Within ωB97X-D3(BJ), the gas-phase protonolysis TS for Rh(CH3O)F5 + CH3OH → Rh(CH3O)2F4 + HF (reaction path with spin multiplicity 2) is found to have a H-F distance (forming bond) of 1.10 Å and a Mayer bond order (MBO) of the H–F bond being formed of 0.57.
Within ωB97X-D3(BJ), the gas-phase protonolysis TS for W(NH2)2F4 + NH3 → W(NH2)3F3 + HF (singlet pathway) is found to have a H-F distance (forming bond) of 1.01 Å and a Mayer bond order (MBO) of the H–F bond being formed of 0.74.
Within ωB97X-D3(BJ), the transition state of the gas-phase protolysis MoO2F2 + HN(CH3)2 → MoO2(N(CH3)2)F + HF (singlet pathway) is found to have a H-F distance (forming bond) of 1.04 Å and a Mayer bond order (MBO) of the H–F bond being formed of 0.70.
Within ωB97X-D3(BJ), the prereaction complex for gas-phase formation of PtF4I2 and HF from PtF5I and HI by protonolysis (2S+1 = 3) is found to have a hydrogen–fluorine distance for the bond that the reaction forms of 2.64 Å and a H-F MBO (bond formed on reaction) of 0.00.